DFT results

Q: What does HSE give for the S_P defect (site 1 of 3) in Ta5NbAs3P3 (P3m1, trigonal) (1 in every 9 substituted)?
A: The substitution energy is 0.03 eV.

Q: What does vdW-DF-cx give for Sn3Si4C3 (Cm)?
A: The calculated E_gap is 0.00 eV.

Q: What does GGA-PBEsol give for Hf3Zr3C2P2 (Cm, monoclinic)?
A: The formation enthalpy is -1.13 eV/atom.

Task: estimate the r2SCAN-L result for Yb2PdIr3 (R-3m, rhombohedral) (remark: doubtful: the cell and its end members may not have kept one structure).
Answer: mixing energy relative to YbIr2 and YbPd2 in the Fd-3m structure 21.73 meV/atom